1. orthorhombic CuGeO3 (space group Pmma): r2SCAN+U+rVV10 (remark: not an altermagnet) current spin polarization along the optimal direction 0.00 %, largest altermagnetic band splitting 0.00 eV, mean altermagnetic spin-splitting energy ⟨ΔE⟩ 0.000 eV